Within r2SCAN+rVV10//rev-vdW-DF2, the Ru(0001) surface reaction step AlH3Cl(s) + RuCl3(s) → RuHCl3(s) + AlH2Cl(s), with (s) denoting an adsorbed surface species (remark: this method puts whole depositions too far uphill) is found to have a reaction energy for separately adsorbed reactants and products of -0.29 eV.
Within optB88-vdW//r2SCAN+rVV10, the reaction C6H17N2Si* + H2 → SiMe2(NMe2)2 + H* at a full inhibitor layer of bis(dimethylamino)dimethylsilane (bound by SiMe2(NMe2)2 → SiC6H17N2* + ½ H2; 2.0 per nm²) on bare Mo(110) (1.54 nm² cell) (remark: r2SCAN+rVV10 missed its lab check on layers' densities and losses) is found to have an E(adsorbed products) − E(separated reactants) of -0.40 eV, an overall reaction energy, separated reactants to separated products of 0.39 eV and a desorption energy of the gaseous by-product of 0.79 eV.
Within optB88-vdW//r2SCAN+rVV10, the reaction Ru(chd)(CO)3 → Ru(chd)(CO)2* + CO (Ru(chd)(CO)3 = tricarbonyl(1,3-cyclohexadiene)ruthenium) at a full inhibitor layer of acetic acid (bound by AcOH + OH* → C2H3O2* + H2O; 0.7 per nm²) on methylated amorphous SiO2 (a model of SiOCH), with 2.8 Si-CH3 and 1.4 OH per nm² (1.45 nm² cell) (remark: not checked against measurements; one patch of a glass that a learned potential made; the slab may have a lower form) is found to have an E(adsorbed products) − E(separated reactants) of 0.44 eV and an overall reaction energy, separated reactants to separated products of 0.76 eV.
the surface reaction CCCC_ads → CCC_ads + C<sub>ads</sub> over Rh(211) was studied in rev-vdW-DF2 (remark: not checked against measurements), where its reaction energy for separately adsorbed reactants and products equals -0.30 eV.